Simulation summary

Formula & Symmetry & Case & Functional & Result & experiment \\
\hline
LiNaTa₂O₆ & R3 & - & SevenNet-l3i5 (machine-learned potential) & lowest optical phonon frequency at Γ (imaginary shown as negative) 116.2 cm^-1 & - \\
NiCuAl & P3m1 & - & GGA-PBEsol & lowest optical phonon frequency at Γ (imaginary shown as negative) 110.6 cm^-1 & - \\
ordered Hg₀.₅Zn₀.₅Se & P3m1 & - & RPBE & lowest optical phonon frequency at Γ (imaginary shown as negative) 34.92 cm^-1 & - \\
MgCdZnO₃ & P3m1 & - & CHGNet 0.3.0 (machine-learned potential) & lowest optical phonon frequency at Γ (imaginary shown as negative) 37.52 cm^-1 & - \\
Al₃P₂As & Imm2 & - & PET-OMAD-S (machine-learned potential) & lowest optical phonon frequency at Γ (imaginary shown as negative) 102.0 cm^-1 & - \\
LiCaGaAs₂ & P3m1 & - & GGA-PBE & lowest optical phonon frequency at Γ (imaginary shown as negative) 92.21 cm^-1 & - \\
Al₃PAs₂ & I4̄m2 & - & GFN1-xTB (tight binding) & lowest optical phonon frequency at Γ (imaginary shown as negative) 62.64 cm^-1 & - \\
SrTiO₃ & Amm2 & ε_[100] = +0.8%, uniaxial & GGA-PBEsol & lowest optical phonon frequency at Γ (imaginary shown as negative) -107.8 cm^-1; static refractive index n(0) averaged over directions 2.507 & unstrained SrTiO3 (Pm-3m): refractive index = 2.409 (single crystal, at 589 nm) \\
SrCaHf₂O₆ & Pmm2 & - & SevenNet-0 (machine-learned potential) & lowest optical phonon frequency at Γ (imaginary shown as negative) -153.1 cm^-1 & - \\
LiAg₂Cd & Fm3̄m & - & GGA-PBEsol & lowest optical phonon frequency at Γ (imaginary shown as negative) 94.87 cm^-1 & - \\
ZnCrSi & C2 & - & SevenNet-l3i5 (machine-learned potential) & lowest optical phonon frequency at Γ (imaginary shown as negative) 58.87 cm^-1 & - \\
breithauptite (NiSb) & P6₃/mmc & +2% (0001) biaxial strain & PET-MAD-S 1.6 (machine-learned potential) & lowest optical phonon frequency at Γ (imaginary shown as negative) 118.6 cm^-1 & - \\
Li₆O₂ClBr & P4/mmm & +1% (001) biaxial strain & r²SCAN & lowest optical phonon frequency at Γ (imaginary shown as negative) 110.0 cm^-1 & - \\
Pt2In3 & P-3m1 & - & GGA-PBE & lowest optical phonon frequency at Γ (imaginary shown as negative) 62.26 cm^-1 & - \\
B₂NP & R3m & - & PET-MAD-S 1.6 (machine-learned potential) & lowest optical phonon frequency at Γ (imaginary shown as negative) 307.3 cm^-1 & - \\
ordered AlP₀.₅Sb₀.₅ & R3m & - & AM05 & lowest optical phonon frequency at Γ (imaginary shown as negative) 71.84 cm^-1 & - \\